hafnium zirconium tin sulfide Hf2ZrSn2S10 (Cm), two-dimensional (2D) nanosheet, 1L | r2SCAN+rVV10 | valence band maximum below the vacuum level: 6.93 eV